Simulation summary

## Cu2SnS3 (Cc), Pb_Cu defect (site 2 of 2), 1/12 substitution
r2SCAN results
ΔE_sub: 1.32 eV

## ZrNi4In (F-43m), Co_Ni defect, 1/16 substitution
LDA results
remark: doubtful: it includes the strain energy of another functional's geometry
ΔE_sub: 0.22 eV

## Cd2GeAs4 (Pnma), Pb_Ge defect, 1/4 substitution
r2SCAN results
ΔE_sub: 0.61 eV

## FeSi2 (P4/mmm), Be substituting for Fe, 1 in 8
MACE-MPA-0 (machine-learned potential) results
ΔE_sub: 2.30 eV

## Ca2MgCu3As4 (C222), Ag_Cu defect (4-fold site), 1/9 substitution
PBEsol results
ΔE_sub: -0.11 eV

## HfTi2GeO8 (Immm), F substituting for O (next to 1 Hf and 2 Ti), 1 in 32
SevenNet-l3i5 (machine-learned potential) results
ΔE_sub: -0.73 eV

## rutile PbO2, Se_O defect, 1/16 substitution
SCAN+rVV10 results
remark: doubtful: it includes the strain energy of another functional's geometry
ΔE_sub: 2.78 eV

## Y2Rh3Cu (R-3m), Au_Cu defect, 1/4 substitution
HSE06 results
ΔE_sub: -0.26 eV

## Pt2Al3 (P-3m1), Na_Al defect (6-fold site), 1/18 substitution
r2SCAN results
ΔE_sub: 2.15 eV

## TiW2Mn (F-43m), Cr_Mn defect, 1/8 substitution
r2SCAN+rVV10 results
ΔE_sub: 0.21 eV

## Ag2CdSiS4 (Pmn21), Cu substituting for Cd, 1 in 4
SCAN+rVV10 results
remark: doubtful: it includes the strain energy of another functional's geometry
ΔE_sub: 1.37 eV

## Ca3Ni7Zn2 (C2/m), In_Zn defect, 1/6 substitution
SevenNet-0 (machine-learned potential) results
ΔE_sub: 0.41 eV

## CdCN2 (R-3m), Ge_C defect, 1/16 substitution
r2SCAN+D3(BJ)-ATM results
ΔE_sub: 3.19 eV

## LaPdAl11 (C2/m), Ni substituting for Pd, 1 in 4
HSE06 results
remark: doubtful: it includes the strain energy of another functional's geometry
ΔE_sub: 0.86 eV

## Sn2Ge2Se3Te (Pm), I_Se defect (site 4 of 6), 1/12 substitution
PET-OMat-S (machine-learned potential) results
remark: doubtful: it includes the strain energy of another functional's geometry
ΔE_sub: 0.39 eV

## Zr3Pd4 (R-3), Cu_Pd defect (site 2 of 3), 1/16 substitution
HSE06 results
ΔE_sub: 1.35 eV